Within HSE06, O$_{12}$Sr$_{2}$Tl$_{2}$U$_{3}$ [R-3m, rhombohedral] is found to have a calculated band-gap energy of 3.3 eV.

Within r²SCAN+rVV10, RhAs$_{2}$ (rhodium diarsenide) [P2$_{1}$/c, monoclinic] is found to have a mean atomic volume of 17 Å^3/atom.